r²SCAN predicts that hexagonal Ba₂CrNbO₆ (barium chromium niobium oxide) (P6₃/mmc) has a largest site-resolved magnetic moment of 2.27 Bohr magnetons, a μ_0M of 0.00 T and a min(E_non-FM) − E_FM of -81 meV per magnetic atom.